Calculated properties

Formula  Symmetry  System  Method  Remark  Result  lab value
hexagonal SnCu3  P63/mmc, #194  -  r²SCAN  -  E_f 0.03 eV atom⁻¹  SnCu3 (phase not stated): formation enthalpy = -30.1 kJ/mol
rhombohedral nickel monoaluminide (NiAl)  R-3m, #166  (10-10) slab, 6.2 Å film  GGA-PBEsol  -  ⟨dNN⟩ 2.408 Å; extent of the slab's atomic coordinates along the surface normal 5.258 Å; shortest interatomic contact 2.379 Å  -
monoclinic Mo3Ta2HfC6  Pm, #6  -  LDA (VWN)  -  density of states within about 0.4 eV of the Fermi energy 0.406 states/eV per atom  -
hexagonal Al2CuAg (11-20)  P-6m2, #187  5.7 Å film  GGA-PBE  -  calculated band gap 0.00 eV  -
rhombohedral ordered AlP0.5As0.5  R3m, #160  zinc on the aluminum site (next to 3 As and 1 P), under -1% of biaxial strain in the (0001) plane ({111} on the underlying cubic axes), 1 in 14  LDA  -  calculated largest eigenvalue gap in the neighborhood of the Fermi level 1.082 eV; calculated gap between the highest occupied and lowest unoccupied levels 0.000 eV  -
monoclinic InAl5P6 (010)  Cm, #8  17.6 Å film  r²SCAN  -  EA 4.46 eV  -
PtPd2SeS5  -  two-dimensional crystal  GGA-PBEsol  -  ⟨dNN⟩ 2.381 Å; vertical distance between the top and bottom atoms 2.579 Å; unit-cell parameter a 6.130 Å; b-axis lattice constant 10.62 Å; mean bond length at the Pt site for 6-fold coordination 2.392 Å; mean bond length at the Pd site for 6-fold coordination 2.389 Å  -
NiAs-type chromium antimonide (11-20)  P63/mmc, #194  6.0 Å film  GGA-PBE  -  magnetic moment per atom 1.52 Bohr magnetons per atom  -
tetragonal AlGaAu  P4mm, #99  -  GGA-PBEsol  -  Debye temperature derived from elastic moduli 223.5 K  -
monoclinic GeSiN2O  Cc, #9  aluminum on the germanium site, 16.7% Al  r²SCAN  -  net μ_spin per cell 1 μB; maximum local spin moment 0.159 μB  -
Ag  Fm-3m  (111) surface, 7.2 Å film  GGA-PBE  doubtful  density of states within about 0.2 eV of the Fermi energy 0.308 states/eV per atom  -
orthorhombic TiZr2HfN2 (010)  Amm2, #38  3.8 Å film  vdW-DF-C09  doubtful: it includes the strain energy of another functional's geometry  surface energy γ 2.69 J m⁻²  -
rhombohedral Nb2LiNaO6  R3, #146  -  GGA-PBEsol  -  E_f -2.64 eV atom⁻¹  -
rhombohedral ordered InSe0.5S0.5  R3m, #160  -  PBE+D3  doubtful: it includes the strain energy of another functional's geometry  E_f -0.56 eV atom⁻¹  -
cubic HfGe2N4  Fd-3m, #227  -  vdW-DF-C09  doubtful: it includes the strain energy of another functional's geometry  E_f -0.75 eV atom⁻¹  -
trigonal Zn2Cd3MgO6  P3m1, #156  -  GGA-PBEsol  -  incompressibility 158 GPa  -
tetragonal Sr2Cs5Sb3  I4/mmm, #139  -  PET-OMat-S+D3(BJ) (machine-learned potential)  -  incompressibility 16 GPa  -
orthorhombic CuSi2N3 (110)  Cmc21, #36  9.5 Å film  HSE  -  EA 2.00 eV  -
β-lead(II) oxide  Pbcm, #57  gallium on the lead site, 1 in 16  MACE-MPA-0 (machine-learned potential)  doubtful: it includes the strain energy of another functional's geometry  substitution energy E_sub -0.16 eV  -
trigonal lanthanum lutetium oxide (LaLuO3)  P3m1, #156  (11-20) slab, 7.5 Å film  GGA-PBE  -  EA 1.37 eV  -
orthorhombic Hf3SiO8 (010)  Cmmm, #65  9.9 Å film  BLYP  -  surface energy γ 0.88 J m⁻²  -
orthorhombic Al2GaPAs2 (010)  Imm2, #44  18.0 Å film  revPBE+D3(BJ)  -  surface energy γ 1.17 J m⁻²  -
NiAs-type lanthanum monoiodide  -  -  GGA-PBE  -  E_f -1.18 eV atom⁻¹  -
orthorhombic W2Ti (100)  Fmmm, #69  6.3 Å film  GGA-PBEsol  doubtful: it includes the strain energy of another functional's geometry  surface energy γ 3.47 J m⁻²  -
In3PAs2  P3m1  (11-20) surface, 4.3 Å film  GGA-PBEsol  -  valence band maximum below the vacuum level 5.20 eV  -
ordered Sn0.5Ge0.5  -  (100)-oriented film, about 11 Å thick, with Ta for the outermost Sn  r²SCAN  -  work function φ 4.17 eV  -
trigonal AlGa2Sb3 (11-20)  P3m1, #156  6.6 Å film  GGA-PBE  -  EA 4.59 eV  -
monoclinic Hf2SSeTe2  Cm, #8  two-dimensional crystal, 2 layers  PBE+D3(BJ)  -  cleaving energy 0.45 J m⁻²  -
GeSi2N4  P21/m  (010) surface, 7.4 Å film  HSE06@PBE  -  valence band maximum below the vacuum level 6.71 eV  -
rhombohedral NbTaLi2O6  R3, #146  hafnium on the niobium site, 1 in 4  GGA-PBE  -  unit-cell parameter a 5.204 Å; cell parameter along the c axis 14.03 Å; mean dopant–neighbour distance over the 6 closest atoms 2.078 Å; relative change in mean atomic volume 1.095 %  -
hexagonal ordered Ta0.5Nb0.5C (11-20)  P-6m2, #187  3.7 Å film  LDA  -  ⟨dNN⟩ 2.042 Å; extent of the slab's atomic coordinates along the surface normal 2.872 Å; shortest interatomic contact 1.986 Å  -
WRuO4  Cmmm  (100) surface, 13.5 Å film  GGA-PBEsol  -  density of states within about 0.2 eV of the Fermi energy 0.554 states/eV per atom  -